Ga7In12Sn (No. 148) by r²SCAN -> indium 5s density of states at the Fermi energy per eV per indium atom 0.13, indium 5p density of states at the Fermi energy per eV per indium atom 0.28, gallium 4s density of states at the Fermi energy per eV per gallium atom 0.099, gallium 4p density of states at the Fermi energy per eV per gallium atom 0.36, tin 5s density of states at the Fermi energy per eV per tin atom 0.085, tin 5p density of states at the Fermi energy per eV per tin atom 0.27
Ni2TiZr (No. 166) by r²SCAN -> zirconium 4d density of states at the Fermi energy per eV per zirconium atom 0.53, titanium 3d density of states at the Fermi energy per eV per titanium atom 0.84, nickel 3d density of states at the Fermi energy per eV per nickel atom 0.25